DFT results

* 3C-silicon carbide, S(C) defect, charge +2: HSE06 S-Si bond length (4 nearest Si atoms) 2.17 Å, harmonic sulfur–silicon stretch constant for the 4 closest silicon atoms 9.2 eV/Å²